Computed values

r2SCAN gives interstitial H in TiNbC2 in I41/amd a change of the cell's net moment with one H atom added of 0.00 μB.